crystal; space group; system; theory; remark; result
thermal ALD of Mo5Si3 on Si-terminated Mo5Si3(110) from MoCl5, then SiH2I2; -; doses: 10 Pa for 2 s then 100 Pa for 10 s, with 5 s purges; a mean-field microkinetic model on RPBE//rev-vdW-DF2 (worse than guessing on published processes); "this model missed its lab check; some by-products' volatility is assumed; no growth of Mo5Si3; that may be false, as this functional puts deposition too far uphill"; "net Mo loading per cycle at T = 100 °C 0.00 atoms/nm²; net Si loading per cycle at T = 100 °C 0.00 atoms/nm²; net Mo loading per cycle at T = 200 °C 0.00 atoms/nm²; net Si loading per cycle at T = 200 °C 0.00 atoms/nm²"
α-cristobalite SiO2(101) with single silanols (one OH per surface Si) at 4.9 per nm²; -; "reaction O-W(NtBu)2(NMe2)* + O3 → O-W(NtBu)2(NMeCH2-OOOH)* (oxidant's insertion; following O-H* + W(NtBu)2(NMe2)2 → O-W(NtBu)2(NMe2)* + HNMe2; the grafted W is bonded to one O of the surface), in-plane supercell area 1.63 nm²"; r2SCAN+rVV10; -; "Bader charge on the reacting C atom in the transition state 0.35 e; Bader charge on the reacting H atom in the transition state 0.33 e"
monoclinic HfO2; P21/c; Ca on Hf's site next to Ti on Hf's site, in its lowest form at each charge; r2SCAN; "the pair may not be bound; the supercell may bias an open shell's anisotropy; not checked against measurements"; "strain derivative of the defect formation energy, dE_f/dε, for biaxial tension in the (001) plane, q = -3, EF at the VBM -209 meV/%; slope of defect formation energy vs. tensile strain, uniaxial stress along [100], charge -3, Fermi level at the valence band edge -166 meV/%"
interstitial O near the interface of amorphous HfO2 on amorphous In3GaZn2O8; -; 1.0 Å into the amorphous HfO2 from interface 1, bonded to 2 Hf + 1 O + 1 Zn at charge +2, bonded to 1 Hf + 1 In + 1 Zn at charge -2, Fermi level at the VBM of amorphous In3GaZn2O8, against O2 molecules; HSE06; "one site in one model; not checked against measurements"; "defect formation energy in charge state +1 -0.40 eV; defect formation energy in charge state 0 0.71 eV; defect formation energy in charge state -1 2.69 eV; defect formation energy in charge state -2 3.90 eV"